Rb2IF [P4/nmm] by r²SCAN+rVV10 shifted to the HSE06 gap -> onset of direct absorption at 1 per μm 5.25 eV, calculated onset above band gap 0.02 eV, onset of direct absorption at 10 per μm 5.87 eV, direct absorption at 589 nm 0.00 per μm, efficiency of an ideal solar cell 0.5 μm thick by direct absorption 0.0 %
ZnGaAl2 [P4/mmm] by r²SCAN -> colour CIELAB (L*) 95, colour CIELAB (a*) -1, colour CIELAB (b*) -1, colour CIELAB (C*) 2
Sc3Cu4Ge2Si2 [Immm] by r²SCAN -> unscreened plasma energy of free electrons 3.13 eV, least unscreened plasma energy over polarisations 2.40 eV, lowest plasmon 16.13 eV, sunlight absorbed by an opaque piece 48 %, daylight through a 10 nm film 20 %, width of hyperbolic range 0.00 eV
TaNiAl [Imma] by r²SCAN -> net moment 0.11 μB/atom
Ac3MoN5 [I4/mcm] by r²SCAN shifted to the HSE06 gap -> calculated onset above band gap 0.73 eV, onset of direct absorption at 10 per μm 3.07 eV, direct absorption at 589 nm 0.40 per μm, efficiency of an ideal solar cell 0.5 μm thick by direct absorption 13.4 %
WMnCo2 [P4/mmm] by r²SCAN -> resistivity times mean free path along worst axis 13.1 ×10⁻¹⁶ Ω m², spin polarisation of current 43 %
Fr2Bi2O5 [P1] by r²SCAN with spin–orbit coupling -> valence spin splitting 29 meV, conduction spin splitting 54 meV, conduction spin splitting coefficient α 0.21 eV Å
TlBaBiBr6 [P-31c] by r²SCAN+rVV10 -> electrons per atom (filled shells, Tl 6s) 2.0, band centre from the valence band top (filled shells, Tl 6s) -3.51 eV, electrons per atom (filled shells, Tl 6p) 0.8, electrons per atom (filled shells, Ba 5p) 6.0, band centre from the valence band top (filled shells, Ba 5p) -11.88 eV, electrons per atom (filled shells, Bi 6s) 2.0